Computed values

InMo4Se8 in F-43m / r2SCAN meta-GGA / computed minimum vertical gap between the valence and conduction bands: 0.36 eV
TlIn4Cl5 in I4/m / r²SCAN+rVV10 / number of electrons in occupied 6s states per Tl atom: 1.9 / thallium 6s band centre (filled states only, valence band top at zero): -4.65 eV / number of electrons in occupied 6p states per Tl atom: 0.8 / number of electrons in occupied 5s states per In atom: 1.9 / indium 5s band centre (filled states only, valence band top at zero): -2.83 eV / number of electrons in occupied 5p states per In atom: 0.8
Rh2FeSi in P4/mmm / r2SCAN meta-GGA / V/N: 13.0 Å³/atom
Rb2PdSb2 in Cmcm, 121Sb Mössbauer resonance / r²SCAN+rVV10 / isomeric shift of Sb referred to InSb: -0.01 mm/s / electric quadrupole interaction parameter eQV_zz for antimony: -10.01 mm/s / Sb-site Vzz: 22.8 ×10²¹ V/m² / (Vxx − Vyy)/Vzz at the Sb site: 0.06